crystal  system  functional  remark  result
low-density non-crystalline InGaZnO4 (mass density 5.53 g/cm³)  O atom (bonded to 1 In, 1 Ga and 2 Zn; 3.78 Å from the defect) at interstitial H (charge +1; as a hydroxyl; nearest metals Zn at 2.4 Å, Zn at 2.5 Å, Zn at 2.7 Å, In at 3.1 Å and Ga at 3.4 Å)  HSE06 on r2SCAN geometries  such values missed their lab check; a learned potential made the glass; includes a lasting rearrangement of the glass; the sign means little, as η is near 1  quadrupole coupling C_Q of ¹⁷O -3.16 MHz
c-Si  Rh_{Si}, μ_tot(q = 0) = 1 μB, μ_tot(q = -1) = 0 μB  DFT-r2SCAN  such values missed their lab check  relaxation energy (charge 0, from the geometry of charge -1) 0.16 eV; Huang Rhys factor (charge 0, from the geometry of charge -1) 9.9; effective phonon energy (charge 0, along the 0/-1 configuration coordinate) 17 meV; relaxation energy (charge -1, from the geometry of charge 0) 0.15 eV; Huang Rhys factor (charge -1, from the geometry of charge 0) 8.8; effective phonon energy (charge -1, along the 0/-1 configuration coordinate) 17 meV
α-cristobalite SiO2(101) with 4.9 single silanols per nm²  reaction O-H* + SiMe3(OMe) → O-SiMe2(OMe)* + CH4 (first ligand exchange), 1.63 nm² cell  HSE06-D3(BJ)//r2SCAN+rVV10  r2SCAN+rVV10 missed its lab check on barriers  activation barrier (from the adsorbed state) 2.04 eV; transition-state energy (relative to the separated reactants) 1.18 eV; reverse barrier (from the adsorbed products) 3.25 eV
hydroxylated monoclinic HfO2(-111) with 2.3 terminal and 2.3 bridging OH/nm²  reaction O-H* + SiH2(NEt2)2 → O-SiH2(NEt2)* + HNEt2 (first ligand exchange), 1.31 nm² surface cell  r2SCAN+rVV10  the reference surface relaxed to a lower form  H-N distance at the transition state (a bond that the reaction forms) 1.35 Å; Si-O distance at the transition state (a bond that the reaction forms) 1.77 Å; O-H distance at the transition state (a bond that the reaction breaks) 1.17 Å; Si-N distance at the transition state (a bond that the reaction breaks) 1.83 Å; lower bound on the transition state's imaginary frequency 567 cm-1